When the Ru(Ti) defect in rutile (O2Ti) (N↑ − N↓ equivalent to 1 μB at q = -1 and 0 μB at q = -2) is calculated with DFT (r2SCAN) (remark: depends on the cell's size; such barriers missed their lab check, and real ones can be far lower), the classical electron capture barrier at charge -1 from the configuration coordinate diagram is 0.00 eV and the E_b (Marcus), electron capture, q = -1 is 0.00 eV.
We ran hybrid DFT (HSE06) on the F(i)–Si(C) complex in 4H-CSi (h configuration on the C sublattice, M(q = 0) = 1 μ_B, M(q = -1) = 0 μ_B) (remark: one charge is never the lowest (negative U); such barriers missed their lab check, and real ones can be far lower) and found that its classical electron capture barrier at charge 0 from the configuration coordinate diagram is 1.04 eV, its E_b (Marcus), electron capture, q = 0 is 0.68 eV and its E_b (Marcus), hole capture, q = -1 is 0.13 eV.